r2SCAN+rVV10 run on HCl-modified α-MoO3(010) (3.1 molecules/nm² adsorbed on the bare surface), 1.29 nm² surface cell (remark: a rebuilt layer, which a real surface needn't reach; from a provisional projection; the slab may be too thin) finished: mean ICOHP in the unmodified structure for the back bonds to Mo that remain intact when surface O binds 2 added H and is lifted = -9.18 eV, mean ICOHP after surface treatment for the intact oxygen–molybdenum back bonds of a lifted surface O attached to 2 added H = -2.60 eV
DFT (r2SCAN) run on platinum dialuminide (PtAl2) [Fm-3m], point defect Y_Al, rich limits from the elemental reference phases or the onset of spontaneous vacancy formation, neglecting secondary compound phases (remark: not checked against measurements; may not be converged with the cell's size) finished: dissolution energy of Y from bulk Y (Pt-rich) = -0.92 eV, dissolution energy of Y from bulk Y (Al-rich) = 0.53 eV
PBEsol (partly with r2SCAN force constants) + T-matrix and Boltzmann transport run on monoclinic gallium(III) oxide, point defect Si_i, charge state +4, free-carrier scattering neglected, defect concentration 1 × 10²⁰ cm⁻³ (remark: the same calculation in r2SCAN missed its lab check on dopants that give free carriers; the defect's scattering is probably a little low; rough, as a distortion around the defect is nearly unstable) finished: mean phonon-defect scattering rate at 1.5 THz (force-constant perturbation only) = 170 ns⁻¹, mean phonon-defect scattering rate at 2 THz (force-constant perturbation only) = 200 ns⁻¹, mean phonon-defect scattering rate at 3 THz (force-constant perturbation only) = 290 ns⁻¹, mean phonon-defect scattering rate at 4 THz (force-constant perturbation only) = 220 ns⁻¹, mean phonon-defect scattering rate at 6 THz (force-constant perturbation only) = 240 ns⁻¹
hybrid DFT (HSE06) run on H_i defect in amorphous In-Ta oxide, cation ratio In:Ta = 5:1 (remark: a learned potential made the glass; not checked against measurements; the RPA puts such levels lower in energy; single trapped electrons weren't searched, and may be lower in hybrids) finished: width (standard deviation) of the distribution of (+1/-1) transition levels over sites (charge -1 limited to the hydride form) = 0.20 eV
G0W0@ωB97X-D3(BJ)//ωB97X-D3(BJ) run on gaseous MoO2(NEtMe), name: (ethylmethylamido)dioxomolybdenum (remark: not checked against measurements) finished: binding energy of the occupied level numbered 7 from the HOMO, degenerate sets counted once = 13.0 eV, binding energy of the occupied level numbered 8 from the HOMO, degenerate sets counted once = 13.1 eV, binding energy of the occupied level numbered 9 from the HOMO, degenerate sets counted once = 13.2 eV, binding energy of the occupied level numbered 10 from the HOMO, degenerate sets counted once = 13.3 eV, binding energy of the occupied level numbered 11 from the HOMO, degenerate sets counted once = 13.5 eV, binding energy of the occupied level numbered 12 from the HOMO, degenerate sets counted once = 13.7 eV
DFT (r2SCAN) run on amorphous gallium zinc oxide with an atomic Ga:Zn ratio of 1:5, O atom (bonded to 4 Zn; 3.57 Å from the defect) at an O vacancy (charge 0; the missing O was bonded to 5 Zn; nearest metals Zn at 1.9 Å, Zn at 2.0 Å, Zn at 2.1 Å, Zn at 2.4 Å and Zn at 2.6 Å) (remark: not checked against measurements; a learned potential made the glass; with the core hole its sign may differ) finished: initial-state O 1s core-level binding energy shift relative to the O average in the defect-free film = 0.06 eV, defect-induced initial-state shift in the O 1s binding energy of the same atom = 0.09 eV
B3LYP-D4/C-PCM run on Si-H bond scission in SiH(NH2)2-H by OH⁻ in aqueous solution, as a model of hydrogen-rich nitride or polysilazane, with 3 extra explicit water molecules and 1 M etchant, via an associative route (remark: this method missed its lab check) finished: free-energy increase ΔG at 25 °C between the two states identified by ωB97M-V as setting the barrier = 63.1 kJ mol⁻¹
PBEsol at r2SCAN's lattice run on β-Si3N4 [P63/m], P on Si's site next to Ti on Si's site, charge -2, C1 symmetry, local vibrational mode: the only one found about its light atoms, mostly of atoms other than the defect's P, in a phonon gap (remark: its lab check passed, but had no case like this) finished: mode frequency (harmonic) = 787 cm-1
r2SCAN+rVV10//rev-vdW-DF2 run on SiH3CH3 adsorbed on the Br-precovered Si-terminated C54-TiSi2(111) surface (8.8 Br/nm²), surface cell area 1.36 nm² (remark: the same calculation in rev-vdW-DF2 missed its lab check on clean surfaces; the surface itself rearranges; an adsorbed state may be short-lived; the layer has a lower arrangement that the search missed; the search may have missed a lower arrangement of the layer; may include a further rebuilding of the surface; the layer is metastable) finished: adsorption energy ΔE_ads (exothermic negative) = -0.27 eV
r2SCAN+rVV10 run on Y/H co-doped HfO2 (antipolar o-phase, Pbca, 3.12% Y on cation sites, 1.56% H on anion sites), zero stress, one Hf31YO63H special quasirandom structure (SQS) (remark: not checked against measurements) finished: pseudocubic short-axis length = 4.999 Å, median of the three pseudocubic lattice parameters = 5.058 Å, largest of the three pseudocubic cell lengths = 5.224 Å
DFT (r2SCAN) run on niobium trialuminide (NbAl3) [I4/mmm], point defect S_i, energetically preferred site, S with 3 Al and 2 Nb neighbors finished: shortest sulfur-aluminum distance = 2.06 Å, shortest sulfur-niobium distance = 2.32 Å, separation of the sulfur atom from the closest ideal S-neighboring aluminum lattice site = 1.39 Å
harmonic transition-state theory on optB88-vdW//rev-vdW-DF2 run on reaction Ru(EtCp)(dmpd)* → Ru(cyclo[C(CHCH3)CHCHCHCH])(dmpd)* + H* on Ru(0001) precovered with 7.5 CO per nm², 1.59 nm² cell, dmpd: 2,4-dimethylpentadienyl (remark: the same calculation in rev-vdW-DF2 missed its lab check on clean surfaces' barriers; may be too fast, as any rise to the separated fragments isn't counted) finished: log₁₀ of the forward rate constant kf (s⁻¹) at 200 °C = 9.3, log₁₀ of the forward rate constant kf (s⁻¹) at 300 °C = 10.0, log₁₀ of the forward rate constant kf (s⁻¹) at 400 °C = 10.6
PBEsol ΔSCF on r2SCAN geometries run on 4H-silicon carbide, Be_Si-F_C associate, 4H polytype, charge -1, on the C site with 4 Si at 1.89 Å and the Si site with 4 C at 1.89 to 1.90 Å, atom: Si with 1 F at 1.67 Å and 3 C at 1.83 to 1.86 Å, 1.7 Å from the defect (remark: such values missed their lab check; the frozen core may make Si's shifts 10 to 20% too large) finished: Si 2p binding energy shift with respect to the corresponding site in the pristine bulk = 0.55 eV, Si 2p core-level shift with respect to the site-averaged pristine bulk value = 0.53 eV
LAK ΔSCF on r2SCAN geometries run on amorphous indium zinc oxide with an atomic In:Zn ratio of 1:5, O atom (of a hydroxyl; neighbours Zn at 1.97 Å (which has 4 O), Zn at 2.01 Å (4 O), Zn at 2.06 Å (4 O); H at 1.006 Å; 1.01 Å from the defect) at interstitial H (charge +1; as a hydroxyl; nearest metals Zn at 2.2 Å, Zn at 2.3 Å, Zn at 2.4 Å, Zn at 2.5 Å and Zn at 2.6 Å) (remark: a learned potential made the glass; without the cell's charged background, about 0.2 eV higher per unit of positive charge) finished: EB(O 1s) − ⟨EB(O 1s, defect-free film)⟩ = 1.81 eV
harmonic transition-state theory on r2SCAN+rVV10//rev-vdW-DF2 run on BOC(CF3)(CHC(CF3)(O))* → hfac* + B* on the Rh(100) surface, hfac: hexafluoroacetylacetonate (remark: the same calculation in rev-vdW-DF2 missed its lab check on barriers) finished: log₁₀ of the forward rate constant kf (s⁻¹) at 200 °C = 1.8, log₁₀ of the forward rate constant kf (s⁻¹) at 300 °C = 3.8, log₁₀ of the forward rate constant kf (s⁻¹) at 400 °C = 5.2, log10 of the reverse reaction rate per site in s⁻¹ at unit coverages and 300 °C = 3.9
HSE06 ΔSCF on r2SCAN+rVV10 geometries run on hydroxylated (0001) surface of α-Al2O3 with a bridging OH density of 15.3 nm⁻², C atom (in C2H5Al; bonded to 3 H and Al) of the adsorbed product of the step O-AlMe2* + O → O-AlMe(CH2)* + OH (earlier: AlMe3 monomer binds at O-H and loses Me as CH4), areal coverage of 0.73 per square nanometer (remark: its lab check passed, but had no case like this; the product may have lower forms) finished: C 1s core-level binding energy (CLBE, from the surface's pre-adsorption vacuum level, aligned to one measured peak) = 287.61 eV
harmonic transition-state theory on rev-vdW-DF2 run on the reaction H2O* → OH* + H* on Si-terminated IrSi(011) (axes b < a < c) precovered with 15.3 Si per nm², 1.57 nm² cell (remark: this method missed its lab check on clean surfaces' barriers; the surface itself rearranges; the layer is metastable) finished: log₁₀ of the forward rate constant kf (s⁻¹) at 200 °C = 12.0, log₁₀ of the forward rate constant kf (s⁻¹) at 300 °C = 12.0, log₁₀ of the forward rate constant kf (s⁻¹) at 400 °C = 12.1, log10 of the reverse reaction rate per site in s⁻¹ at unit coverages and 300 °C = -4.3
r2SCAN+rVV10 run on hydroxylated (001) face of anatase-phase TiO2 bearing 4.7 terminal OH groups per square nanometer, surface O atom (bonded to 2 Ti, and to Hf of the adsorbate; 1.1 Å below the adsorbate-free surface's top heavy atom) beside intact adsorbed Hf(OMe)4, areal coverage of 0.78 per square nanometer (remark: the real surface's full reconstruction is left out) finished: shortest O–Ti bond = 1.83 Å, longest O–Ti bond length = 2.03 Å, O(surface)-Hf(adsorbate) bond distance = 2.12 Å
RPBE//rev-vdW-DF2 run on Al(CH3)3* → Al(CH3)2* + CH3* on Mo(110) precovered with 6.2 O atoms/nm², surface cell area 1.12 nm² finished: transition-state energy relative to the gas-phase reactant = 0.15 eV
r2SCAN molecular dynamics run on GaInAs2, PKA on the Ga sublattice, CuAu-ordered zinc-blende lattice, recoiling atom coordinated by 4 As, 144-atom supercell at 0 K, launched along [0.32 -1 -0.62] (23° from the nearest bonded neighbour), 1.0 Å impact parameter on the As atom 2.3 Å ahead (remark: not checked against measurements; from the kinematics of one head-on collision with a free atom) finished: threshold H ion energy for any lasting displacement damage = 422 eV, threshold He ion energy for any lasting displacement damage = 115 eV, threshold B ion energy for any lasting displacement damage = 51.0 eV, threshold F ion energy for any lasting displacement damage = 35.2 eV, threshold Ar ion energy for any lasting displacement damage = 25.6 eV, threshold As ion energy for any lasting displacement damage = 23.7 eV
DFT (r2SCAN) run on amorphous In-Zn oxide (In:Zn = 2:1), Zn atom (bonded to 4 O; 3.36 Å from the defect) at interstitial H (charge +1; as a hydroxyl; nearest metals Zn at 2.4 Å, In at 2.8 Å, In at 2.8 Å, In at 2.9 Å and In at 3.2 Å) (remark: not checked against measurements; a learned potential made the glass; without the cell's charged background, about 0.2 eV higher per unit of positive charge; with the core hole its sign may differ) finished: initial-state Zn 1s core-level binding energy shift relative to the Zn average in the defect-free film = 0.35 eV, defect-induced initial-state shift in the Zn 1s binding energy of the same atom = 0.00 eV
r2SCAN+rVV10 run on bare m-HfO2(001) with adsorbed TaCl5, coverage 0.95 per nm², reacted: split into TaCl4 (on Hf and O) and Cl (on Hf), 1 Ta-Cl bond opened (remark: not checked against measurements; the surface is metastable, as it has a lower form; other products may be lower) finished: reactive adsorption energy relative to the gas-phase molecule (negative = exothermic) = -4.62 eV
PBEsol ΔSCF on r2SCAN+rVV10 geometries run on am-InGaZnO4 with a surface OH concentration of 6.9 per nm², C atom (in a molecule with no bond to the surface; bonded to 3 H and C; one of 4 alike) of intact adsorbed SiH3(NiPr2), areal coverage of 0.86 per square nanometer (remark: not checked against measurements; one small patch, and a learned potential made the glass; the surface is metastable, as it has a lower form) finished: C 1s core-level shift with respect to C bound to 3 H and another C in gaseous SiH3(NiPr2) = -0.73 eV
HSE06 ΔSCF on r2SCAN+rVV10 geometries run on α-cristobalite SiO2(101) with 4.9 single silanols per nm², V atom (in C6H16O4V; bonded to 4 O, and to O of the surface) of the adsorbed product of the step O-VO(OiPr)2* + H2O → O-V(OH)2(OiPr)2* (earlier: VO(OiPr)3 binds at O-H and loses OiPr as iPrOH), coverage 0.61 per nm² (remark: not checked against measurements; the product may have lower forms; less sure, as electrons probably drifted into a level that the hole pulls down; less sure for a transition metal in a compound) finished: core-level V 2p3/2 binding-energy shift (relative to V bonded to 4 O in gaseous VO(OiPr)3) = 1.39 eV
RPBE//rev-vdW-DF2 run on the reaction Al(CH3)2Cl2* + ZrCl3* → Zr(CH3)Cl3* + Al(CH3)Cl2* on Al-terminated D023-ZrAl3(110) (remark: this method puts whole depositions too far uphill) finished: reaction energy at infinite separation of the adsorbed species = -0.55 eV
optB88-vdW//rev-vdW-DF2 run on CH2CHCH2-precovered (6.3 nm⁻²), Si-terminated CoSi2(111) with adsorbed SiH2CH3, surface cell area 1.12 nm² (remark: the same calculation in rev-vdW-DF2 missed its lab check on clean surfaces; the surface itself rearranges; the layer rearranges into a higher form than its reference, and a lower one may exist; the search may have missed a lower arrangement of the layer) finished: formation energy taking CH4(g), SiH4(g) and H2(g) as reference states = 0.48 eV, weakening of adsorption relative to the clean surface (positive if weaker) = 1.06 eV
r2SCAN+rVV10 run on Ge(100)-(2×1), with one H on each dimer atom, reaction Ge-H* + AlCl3 → Ge-Cl* + AlHCl2 (ligand's swap with surface hydrogen), 1.28 nm² cell finished: Ge-Cl bond length of the newly formed bond in the product = 2.19 Å
PBE0-D3(BJ) on r2SCAN+rVV10 geometries run on non-crystalline GeS2, reaction S-S + HCl → S-Cl + H-S of one molecule with one S-S bond, scissile homonuclear S–S bond of 2.05 Å, picked for low TS energy, attacked S bound to 1 S and 1 Ge, leaving S bound to 1 S and 1 Ge at an angle of 100° to the bond (remark: the same calculation in r2SCAN+rVV10 missed its lab check on reaction energies; a learned potential made the glass; the attacked bond doesn't fully break) finished: energy of the product minus that of the free molecule plus the empty glass = 1.03 eV
r2SCAN on HSE06 geometries run on monoclinic zirconium dioxide [P21/c], Ti_Zr-V_O associate, charge -1, spin 1/2, on the O site with 3 Zr at a mean 2.09 Å, about C1 symmetry, nucleus: Zr with 6 O at 2.04 to 2.29 Å, 3.85 Å from the atom with the most spin (remark: hardly checked against measurements for such a metal; the isotropic part lacks core polarization; in a test radical the isotropic part was over 25% off the all-electron value) finished: b(⁹¹Zr) (axial hf coupling, A∥ = a + 2b) = 4.42 MHz
RPBE on rescaled r2SCAN geometries run on TaTiN2 [I41/amd], bound H–vacancy pair, with the vacancy on the Ta site,, 1 N adjacent to H, one Ti relocated from its regular position to one of the Ta sites, including the cost of creating the vacancy, reference states: gaseous H2 for H, pure Ta for the removed atom (remark: not checked against measurements; the real crystal is probably full of vacancies, unlike this ideal one) finished: solution energy E_sol excluding zero-point energy = 0.57 eV, zero-point-corrected dissolution energy (zero-point term from r²SCAN) = 0.74 eV
RPBE + transition-state theory with a kT/h prefactor run on a regular Si-O bond near the interface of SiO2 on Ge(001), 1.8 Å into the amorphous SiO2 from interface 1, total charge 0, reaction: Si-O + H2 → Si-H + H-O (remark: one path at one site in one model; may include a change elsewhere in the stack; not checked against measurements) finished: base-10 logarithm of the zero-point-corrected forward rate in s⁻¹ at 125 °C = -18.4, base-10 logarithm of the zero-point-corrected forward rate in s⁻¹ at 400 °C = -5.4, log10 of the ZPE-corrected reverse rate constant in s⁻¹ at 125 °C = 0.0, log10 of the ZPE-corrected reverse rate constant in s⁻¹ at 400 °C = 5.5
B3LYP-D4/C-PCM with no outer waters run on [RuO2(C6H6O7)(H2O)] in aqueous solution, trigonal bipyramidal, triplet, ligand bound by 1 alcohol O and 1 carboxyl O, protonated at carboxyl O ×2; ligand, in any protonation state: citrate finished: Ru–O bond length to the ligand's alcohol group = 1.866 Å, Ru–O_carboxyl bond distance = 1.991 Å, ruthenium–oxo bond distance = 1.711 Å, length of the Ru–O(aqua) bond = 2.123 Å